Simulation summary

Task: estimate the OFR2 result for HfNb2N (P4/nmm) (+1% biaxial strain in the (001) plane).
Answer: atomic volume 15.0 A^3/atom